Calculated properties

When Si$_{2}$Cl$_{6}$ on fluorinated r-SnO$_{2}$(110) with terminal and bridging F densities of 4.7 and 4.7 nm⁻² (coverage 0.78 per nm², intact) is calculated with r2SCAN+rVV10 (remark: at best metastable, as a reacted form is lower in r2SCAN+rVV10), the shortest non-bonded adsorbate Si to surface F distance is 2.96 Å, the largest change in d(Si–Si) from the free to the adsorbed molecule is 0.047 Å and the maximum change in Si–Cl bond length upon adsorption is 0.006 Å.